Formula & Space group & System & Theory & out-of-plane strain ε$_⊥$ for the (0001) orientation [%] \\
\hline
InAlSb2 & P3m1 & +2.4% biaxial strain in the (0001) plane & DFT (PBE) & -1.048 \\